Calculated properties

amorphous InGaZnO4, O vacancy (charge +1; the missing O was bonded to 1 In and 3 Zn; nearest metals Zn at 2.0 Å, In at 2.1 Å, Zn at 2.2 Å, Zn at 2.5 Å and Zn at 3.4 Å) by HSE06 (remark: not checked against measurements; a learned potential made the glass; it may ionize in a larger cell) => energy of charge state q minus the mean energy of states q−1 and q+1 (q is never stable when positive) 0.66 eV